Computed values

We ran r2SCAN on Pb₃Si₃C₄Ge₂ [P3m1] (20 GPa) and found that its density of states within about 0.4 eV of the Fermi level is 0.154 states/eV per atom. When ordered PdGe₀.₂₅Si₀.₇₅ [Cmc2₁] is calculated with PBEsol, the density of states within about 0.4 eV of the Fermi level is 0.272 states/eV per atom. When Pd₃Zr₂Ba₂O₈ [I4/mmm] is calculated with LDA (remark: doubtful), the density of states within about 0.4 eV of the Fermi level is 0.526 states/eV per atom. When WAsI [Pm] (-4.5% equibiaxial strain in (001)) is calculated with rev-vdW-DF2, the density of states within about 0.4 eV of the Fermi level is 0.511 states/eV per atom, the energy relative to the unstrained cell is 50.99 meV/atom and the mean in-plane stress, positive in tension is -8.509 GPa.